gaseous ZnH(SH), name: hydrido(sulfanyl)zinc
functional: binary-encounter-Bethe (BEB) theory on Hartree-Fock orbitals with an ωB97M-V threshold
remark: not checked against measurements
electron-impact ionization rate coefficient (Maxwellian electrons, kT = 2 eV): 2.8e-16 m³/s
electron-impact ionization rate coefficient (Maxwellian electrons, kT = 3 eV): 2.2e-15 m³/s
electron-impact ionization rate coefficient (Maxwellian electrons, kT = 5 eV): 1.3e-14 m³/s
electron-impact ionization rate coefficient (Maxwellian electrons, kT = 10 eV): 5.9e-14 m³/s

gaseous Ta(NtBu)(NEt2)3, name: (tert-butylimido)tris(diethylamido)tantalum (TBTDET)
functional: binary-encounter-Bethe (BEB) theory on Hartree-Fock orbitals with an ωB97M-V threshold
remark: not checked against measurements; Hartree-Fock's electronic state may differ from DFT's
electron-impact ionization rate coefficient (Maxwellian electrons, kT = 2 eV): 1.5e-15 m³/s
electron-impact ionization rate coefficient (Maxwellian electrons, kT = 3 eV): 1.1e-14 m³/s
electron-impact ionization rate coefficient (Maxwellian electrons, kT = 5 eV): 6.8e-14 m³/s
electron-impact ionization rate coefficient (Maxwellian electrons, kT = 10 eV): 3.6e-13 m³/s

gaseous Si(OtBu)2, name: bis(tert-butoxo)silicon
functional: binary-encounter-Bethe (BEB) theory on Hartree-Fock orbitals with an ωB97M-V threshold
remark: not checked against measurements
electron-impact ionization rate coefficient (Maxwellian electrons, kT = 2 eV): 5.4e-16 m³/s
electron-impact ionization rate coefficient (Maxwellian electrons, kT = 3 eV): 4.3e-15 m³/s
electron-impact ionization rate coefficient (Maxwellian electrons, kT = 5 eV): 2.9e-14 m³/s
electron-impact ionization rate coefficient (Maxwellian electrons, kT = 10 eV): 1.6e-13 m³/s

gaseous Mo(CO)(NO), name: carbonyl(nitrosyl)molybdenum
functional: binary-encounter-Bethe (BEB) theory on Hartree-Fock orbitals with an ωB97M-V threshold
remark: not checked against measurements; its ionization threshold is unsure; Hartree-Fock's electronic state may differ from DFT's; a ground state's spin is unsure
electron-impact ionization rate coefficient (Maxwellian electrons, kT = 2 eV): 5.5e-16 m³/s
electron-impact ionization rate coefficient (Maxwellian electrons, kT = 3 eV): 3.2e-15 m³/s
electron-impact ionization rate coefficient (Maxwellian electrons, kT = 5 eV): 1.7e-14 m³/s
electron-impact ionization rate coefficient (Maxwellian electrons, kT = 10 eV): 7.6e-14 m³/s

gaseous GeF2(OH), name: difluoro(hydroxo)germanium
functional: binary-encounter-Bethe (BEB) theory on Hartree-Fock orbitals with an ωB97M-V threshold
remark: not checked against measurements
electron-impact ionization rate coefficient (Maxwellian electrons, kT = 2 eV): 4.5e-17 m³/s
electron-impact ionization rate coefficient (Maxwellian electrons, kT = 3 eV): 4.6e-16 m³/s
electron-impact ionization rate coefficient (Maxwellian electrons, kT = 5 eV): 4e-15 m³/s
electron-impact ionization rate coefficient (Maxwellian electrons, kT = 10 eV): 2.8e-14 m³/s

gaseous SiI(NMe2), name: (dimethylamido)iodosilicon
functional: binary-encounter-Bethe (BEB) theory on Hartree-Fock orbitals with an ωB97M-V threshold
remark: not checked against measurements
electron-impact ionization rate coefficient (Maxwellian electrons, kT = 2 eV): 8.6e-16 m³/s
electron-impact ionization rate coefficient (Maxwellian electrons, kT = 3 eV): 5.6e-15 m³/s
electron-impact ionization rate coefficient (Maxwellian electrons, kT = 5 eV): 3e-14 m³/s
electron-impact ionization rate coefficient (Maxwellian electrons, kT = 10 eV): 1.3e-13 m³/s

gaseous Ru(C6H6)2, name: bis(benzene)ruthenium
functional: binary-encounter-Bethe (BEB) theory on Hartree-Fock orbitals with an ωB97M-V threshold
remark: not checked against measurements; Hartree-Fock's electronic state may differ from DFT's
electron-impact ionization rate coefficient (Maxwellian electrons, kT = 2 eV): 2.2e-15 m³/s
electron-impact ionization rate coefficient (Maxwellian electrons, kT = 3 eV): 1.1e-14 m³/s
electron-impact ionization rate coefficient (Maxwellian electrons, kT = 5 eV): 5.6e-14 m³/s
electron-impact ionization rate coefficient (Maxwellian electrons, kT = 10 eV): 2.5e-13 m³/s

gaseous FeOBr2, name: dibromooxoiron
functional: binary-encounter-Bethe (BEB) theory on Hartree-Fock orbitals with an ωB97M-V threshold
remark: not checked against measurements; its ionization threshold is unsure; Hartree-Fock's electronic state may differ from DFT's
electron-impact ionization rate coefficient (Maxwellian electrons, kT = 2 eV): 2.4e-16 m³/s
electron-impact ionization rate coefficient (Maxwellian electrons, kT = 3 eV): 2.2e-15 m³/s
electron-impact ionization rate coefficient (Maxwellian electrons, kT = 5 eV): 1.5e-14 m³/s
electron-impact ionization rate coefficient (Maxwellian electrons, kT = 10 eV): 8e-14 m³/s

gaseous SnMeI2, name: diiodo(methyl)tin
functional: binary-encounter-Bethe (BEB) theory on Hartree-Fock orbitals with an ωB97M-V threshold
remark: not checked against measurements
electron-impact ionization rate coefficient (Maxwellian electrons, kT = 2 eV): 1e-15 m³/s
electron-impact ionization rate coefficient (Maxwellian electrons, kT = 3 eV): 6.9e-15 m³/s
electron-impact ionization rate coefficient (Maxwellian electrons, kT = 5 eV): 3.7e-14 m³/s
electron-impact ionization rate coefficient (Maxwellian electrons, kT = 10 eV): 1.6e-13 m³/s

gaseous SiEtF3, name: ethyltrifluorosilane
functional: binary-encounter-Bethe (BEB) theory on Hartree-Fock orbitals with an ωB97M-V threshold
remark: not checked against measurements
electron-impact ionization rate coefficient (Maxwellian electrons, kT = 2 eV): 5e-17 m³/s
electron-impact ionization rate coefficient (Maxwellian electrons, kT = 3 eV): 6.5e-16 m³/s
electron-impact ionization rate coefficient (Maxwellian electrons, kT = 5 eV): 6.3e-15 m³/s
electron-impact ionization rate coefficient (Maxwellian electrons, kT = 10 eV): 4.6e-14 m³/s

gaseous Rh(CO)(NO), name: carbonyl(nitrosyl)rhodium
functional: binary-encounter-Bethe (BEB) theory on Hartree-Fock orbitals with an ωB97M-V threshold
remark: not checked against measurements; its ionization threshold is unsure; Hartree-Fock's electronic state may differ from DFT's
electron-impact ionization rate coefficient (Maxwellian electrons, kT = 2 eV): 3.9e-16 m³/s
electron-impact ionization rate coefficient (Maxwellian electrons, kT = 3 eV): 2.6e-15 m³/s
electron-impact ionization rate coefficient (Maxwellian electrons, kT = 5 eV): 1.5e-14 m³/s
electron-impact ionization rate coefficient (Maxwellian electrons, kT = 10 eV): 7.2e-14 m³/s

gaseous MoF3Cl3, name: trichlorotrifluoromolybdenum
functional: binary-encounter-Bethe (BEB) theory on Hartree-Fock orbitals with an ωB97M-V threshold
remark: not checked against measurements; Hartree-Fock's electronic state may differ from DFT's
electron-impact ionization rate coefficient (Maxwellian electrons, kT = 2 eV): 1e-16 m³/s
electron-impact ionization rate coefficient (Maxwellian electrons, kT = 3 eV): 1.3e-15 m³/s
electron-impact ionization rate coefficient (Maxwellian electrons, kT = 5 eV): 1.1e-14 m³/s
electron-impact ionization rate coefficient (Maxwellian electrons, kT = 10 eV): 7.5e-14 m³/s

gaseous InF(OH)2, name: fluorodihydroxoindium
functional: binary-encounter-Bethe (BEB) theory on Hartree-Fock orbitals with an ωB97M-V threshold
remark: not checked against measurements
electron-impact ionization rate coefficient (Maxwellian electrons, kT = 2 eV): 5e-17 m³/s
electron-impact ionization rate coefficient (Maxwellian electrons, kT = 3 eV): 6.1e-16 m³/s
electron-impact ionization rate coefficient (Maxwellian electrons, kT = 5 eV): 5.6e-15 m³/s
electron-impact ionization rate coefficient (Maxwellian electrons, kT = 10 eV): 3.8e-14 m³/s

gaseous SnCl3(acac), name: (acetylacetonato)trichlorotin
functional: binary-encounter-Bethe (BEB) theory on Hartree-Fock orbitals with an ωB97M-V threshold
remark: not checked against measurements
electron-impact ionization rate coefficient (Maxwellian electrons, kT = 2 eV): 3.8e-16 m³/s
electron-impact ionization rate coefficient (Maxwellian electrons, kT = 3 eV): 3.6e-15 m³/s
electron-impact ionization rate coefficient (Maxwellian electrons, kT = 5 eV): 2.7e-14 m³/s
electron-impact ionization rate coefficient (Maxwellian electrons, kT = 10 eV): 1.6e-13 m³/s

gaseous P(NH2)2, name: diamidophosphorus
functional: binary-encounter-Bethe (BEB) theory on Hartree-Fock orbitals with an ωB97M-V threshold
remark: not checked against measurements
electron-impact ionization rate coefficient (Maxwellian electrons, kT = 2 eV): 7.8e-16 m³/s
electron-impact ionization rate coefficient (Maxwellian electrons, kT = 3 eV): 3.8e-15 m³/s
electron-impact ionization rate coefficient (Maxwellian electrons, kT = 5 eV): 1.7e-14 m³/s
electron-impact ionization rate coefficient (Maxwellian electrons, kT = 10 eV): 7.1e-14 m³/s

gaseous V(NEtMe)3, name: tris(ethylmethylamido)vanadium
functional: binary-encounter-Bethe (BEB) theory on Hartree-Fock orbitals with an ωB97M-V threshold
remark: not checked against measurements; its ionization threshold is unsure; Hartree-Fock's electronic state may differ from DFT's
electron-impact ionization rate coefficient (Maxwellian electrons, kT = 2 eV): 1.2e-15 m³/s
electron-impact ionization rate coefficient (Maxwellian electrons, kT = 3 eV): 7.6e-15 m³/s
electron-impact ionization rate coefficient (Maxwellian electrons, kT = 5 eV): 4.4e-14 m³/s
electron-impact ionization rate coefficient (Maxwellian electrons, kT = 10 eV): 2.3e-13 m³/s

gaseous Ru(allyl)I, name: (allyl)iodoruthenium
functional: binary-encounter-Bethe (BEB) theory on Hartree-Fock orbitals with an ωB97M-V threshold
remark: not checked against measurements; Hartree-Fock's electronic state may differ from DFT's
electron-impact ionization rate coefficient (Maxwellian electrons, kT = 2 eV): 1.1e-15 m³/s
electron-impact ionization rate coefficient (Maxwellian electrons, kT = 3 eV): 6.8e-15 m³/s
electron-impact ionization rate coefficient (Maxwellian electrons, kT = 5 eV): 3.4e-14 m³/s
electron-impact ionization rate coefficient (Maxwellian electrons, kT = 10 eV): 1.5e-13 m³/s

gaseous Bi(NH2), name: amidobismuth
functional: binary-encounter-Bethe (BEB) theory on Hartree-Fock orbitals with an ωB97M-V threshold
remark: not checked against measurements
electron-impact ionization rate coefficient (Maxwellian electrons, kT = 2 eV): 8.7e-16 m³/s
electron-impact ionization rate coefficient (Maxwellian electrons, kT = 3 eV): 4.5e-15 m³/s
electron-impact ionization rate coefficient (Maxwellian electrons, kT = 5 eV): 2e-14 m³/s
electron-impact ionization rate coefficient (Maxwellian electrons, kT = 10 eV): 7.5e-14 m³/s

gaseous MoCl2(OH), name: dichloro(hydroxo)molybdenum
functional: binary-encounter-Bethe (BEB) theory on Hartree-Fock orbitals with an ωB97M-V threshold
remark: not checked against measurements; Hartree-Fock's electronic state may differ from DFT's
electron-impact ionization rate coefficient (Maxwellian electrons, kT = 2 eV): 2.2e-16 m³/s
electron-impact ionization rate coefficient (Maxwellian electrons, kT = 3 eV): 2e-15 m³/s
electron-impact ionization rate coefficient (Maxwellian electrons, kT = 5 eV): 1.4e-14 m³/s
electron-impact ionization rate coefficient (Maxwellian electrons, kT = 10 eV): 8e-14 m³/s

gaseous ZrCpMe2, name: (cyclopentadienyl)dimethylzirconium
functional: binary-encounter-Bethe (BEB) theory on Hartree-Fock orbitals with an ωB97M-V threshold
remark: not checked against measurements; Hartree-Fock's electronic state may differ from DFT's
electron-impact ionization rate coefficient (Maxwellian electrons, kT = 2 eV): 1.5e-15 m³/s
electron-impact ionization rate coefficient (Maxwellian electrons, kT = 3 eV): 8.1e-15 m³/s
electron-impact ionization rate coefficient (Maxwellian electrons, kT = 5 eV): 4e-14 m³/s
electron-impact ionization rate coefficient (Maxwellian electrons, kT = 10 eV): 1.7e-13 m³/s

gaseous SnMe2F2, name: difluorodimethyltin
functional: binary-encounter-Bethe (BEB) theory on Hartree-Fock orbitals with an ωB97M-V threshold
remark: not checked against measurements
electron-impact ionization rate coefficient (Maxwellian electrons, kT = 2 eV): 9e-17 m³/s
electron-impact ionization rate coefficient (Maxwellian electrons, kT = 3 eV): 9.8e-16 m³/s
electron-impact ionization rate coefficient (Maxwellian electrons, kT = 5 eV): 8.4e-15 m³/s
electron-impact ionization rate coefficient (Maxwellian electrons, kT = 10 eV): 5.5e-14 m³/s

gaseous BMe2(OH2), name: aquadimethylboron
functional: binary-encounter-Bethe (BEB) theory on Hartree-Fock orbitals with an ωB97M-V threshold
remark: not checked against measurements
electron-impact ionization rate coefficient (Maxwellian electrons, kT = 2 eV): 1.3e-15 m³/s
electron-impact ionization rate coefficient (Maxwellian electrons, kT = 3 eV): 5.2e-15 m³/s
electron-impact ionization rate coefficient (Maxwellian electrons, kT = 5 eV): 2.1e-14 m³/s
electron-impact ionization rate coefficient (Maxwellian electrons, kT = 10 eV): 8.7e-14 m³/s

gaseous SbH2F, name: fluorodihydridoantimony
functional: binary-encounter-Bethe (BEB) theory on Hartree-Fock orbitals with an ωB97M-V threshold
remark: not checked against measurements
electron-impact ionization rate coefficient (Maxwellian electrons, kT = 2 eV): 1.6e-16 m³/s
electron-impact ionization rate coefficient (Maxwellian electrons, kT = 3 eV): 1.3e-15 m³/s
electron-impact ionization rate coefficient (Maxwellian electrons, kT = 5 eV): 8.2e-15 m³/s
electron-impact ionization rate coefficient (Maxwellian electrons, kT = 10 eV): 4.1e-14 m³/s

gaseous ZnH(hmds), name: (bis(trimethylsilyl)amido)hydridozinc
functional: binary-encounter-Bethe (BEB) theory on Hartree-Fock orbitals with an ωB97M-V threshold
remark: not checked against measurements
electron-impact ionization rate coefficient (Maxwellian electrons, kT = 2 eV): 5.9e-16 m³/s
electron-impact ionization rate coefficient (Maxwellian electrons, kT = 3 eV): 4.9e-15 m³/s
electron-impact ionization rate coefficient (Maxwellian electrons, kT = 5 eV): 3.4e-14 m³/s
electron-impact ionization rate coefficient (Maxwellian electrons, kT = 10 eV): 1.9e-13 m³/s

gaseous Ru(chd)(CO)2, name: dicarbonyl(1,3-cyclohexadiene)ruthenium
functional: binary-encounter-Bethe (BEB) theory on Hartree-Fock orbitals with an ωB97M-V threshold
remark: not checked against measurements; Hartree-Fock's electronic state may differ from DFT's
electron-impact ionization rate coefficient (Maxwellian electrons, kT = 2 eV): 8.2e-16 m³/s
electron-impact ionization rate coefficient (Maxwellian electrons, kT = 3 eV): 5.4e-15 m³/s
electron-impact ionization rate coefficient (Maxwellian electrons, kT = 5 eV): 3.2e-14 m³/s
electron-impact ionization rate coefficient (Maxwellian electrons, kT = 10 eV): 1.6e-13 m³/s

gaseous Ru(CO)2(CNMe), name: dicarbonyl(methyl isocyanide)ruthenium
functional: binary-encounter-Bethe (BEB) theory on Hartree-Fock orbitals with an ωB97M-V threshold
remark: not checked against measurements; Hartree-Fock's electronic state may differ from DFT's
electron-impact ionization rate coefficient (Maxwellian electrons, kT = 2 eV): 1.4e-15 m³/s
electron-impact ionization rate coefficient (Maxwellian electrons, kT = 3 eV): 6.7e-15 m³/s
electron-impact ionization rate coefficient (Maxwellian electrons, kT = 5 eV): 3.1e-14 m³/s
electron-impact ionization rate coefficient (Maxwellian electrons, kT = 10 eV): 1.3e-13 m³/s

gaseous Sr(OH)2, name: dihydroxostrontium
functional: binary-encounter-Bethe (BEB) theory on Hartree-Fock orbitals with an ωB97M-V threshold
remark: not checked against measurements
electron-impact ionization rate coefficient (Maxwellian electrons, kT = 2 eV): 3.4e-16 m³/s
electron-impact ionization rate coefficient (Maxwellian electrons, kT = 3 eV): 2.4e-15 m³/s
electron-impact ionization rate coefficient (Maxwellian electrons, kT = 5 eV): 1.3e-14 m³/s
electron-impact ionization rate coefficient (Maxwellian electrons, kT = 10 eV): 6.1e-14 m³/s

gaseous AlH2(iPr), name: dihydrido(isopropyl)aluminium
functional: binary-encounter-Bethe (BEB) theory on Hartree-Fock orbitals with an ωB97M-V threshold
remark: not checked against measurements
electron-impact ionization rate coefficient (Maxwellian electrons, kT = 2 eV): 3.2e-16 m³/s
electron-impact ionization rate coefficient (Maxwellian electrons, kT = 3 eV): 2.6e-15 m³/s
electron-impact ionization rate coefficient (Maxwellian electrons, kT = 5 eV): 1.7e-14 m³/s
electron-impact ionization rate coefficient (Maxwellian electrons, kT = 10 eV): 8.9e-14 m³/s

gaseous LaCl2, name: lanthanum dichloride
functional: binary-encounter-Bethe (BEB) theory on Hartree-Fock orbitals with an ωB97M-V threshold
remark: not checked against measurements; Hartree-Fock's electronic state may differ from DFT's
electron-impact ionization rate coefficient (Maxwellian electrons, kT = 2 eV): 2e-15 m³/s
electron-impact ionization rate coefficient (Maxwellian electrons, kT = 3 eV): 8.2e-15 m³/s
electron-impact ionization rate coefficient (Maxwellian electrons, kT = 5 eV): 3.2e-14 m³/s
electron-impact ionization rate coefficient (Maxwellian electrons, kT = 10 eV): 1.2e-13 m³/s

gaseous SiMe2(OMe), name: methoxodimethylsilicon
functional: binary-encounter-Bethe (BEB) theory on Hartree-Fock orbitals with an ωB97M-V threshold
remark: not checked against measurements
electron-impact ionization rate coefficient (Maxwellian electrons, kT = 2 eV): 6.3e-16 m³/s
electron-impact ionization rate coefficient (Maxwellian electrons, kT = 3 eV): 3.5e-15 m³/s
electron-impact ionization rate coefficient (Maxwellian electrons, kT = 5 eV): 1.9e-14 m³/s
electron-impact ionization rate coefficient (Maxwellian electrons, kT = 10 eV): 9.2e-14 m³/s

gaseous AsH2(iPr), name: isopropylarsine
functional: binary-encounter-Bethe (BEB) theory on Hartree-Fock orbitals with an ωB97M-V threshold
remark: not checked against measurements
electron-impact ionization rate coefficient (Maxwellian electrons, kT = 2 eV): 3.8e-16 m³/s
electron-impact ionization rate coefficient (Maxwellian electrons, kT = 3 eV): 2.9e-15 m³/s
electron-impact ionization rate coefficient (Maxwellian electrons, kT = 5 eV): 1.8e-14 m³/s
electron-impact ionization rate coefficient (Maxwellian electrons, kT = 10 eV): 9.2e-14 m³/s

gaseous GeF2I2, name: difluorodiiodogermane
functional: binary-encounter-Bethe (BEB) theory on Hartree-Fock orbitals with an ωB97M-V threshold
remark: not checked against measurements
electron-impact ionization rate coefficient (Maxwellian electrons, kT = 2 eV): 3.7e-16 m³/s
electron-impact ionization rate coefficient (Maxwellian electrons, kT = 3 eV): 3.2e-15 m³/s
electron-impact ionization rate coefficient (Maxwellian electrons, kT = 5 eV): 2e-14 m³/s
electron-impact ionization rate coefficient (Maxwellian electrons, kT = 10 eV): 1e-13 m³/s